Calculated properties

compound & symmetry & method & V/N [Å³/atom] \\
\hline
orthorhombic WTaAs2 & Imm2 & r²SCAN & 17 \\